First-principles data

tetragonal CaCs$_2$O$_4$Si (No. 82) was studied in r²SCAN, where its formation energy from the elements equals -2.67 eV per atom.
Within r²SCAN, Zr3Pt2CuIn2Sb (Cm) is found to have a B$_0$ of 128 GPa.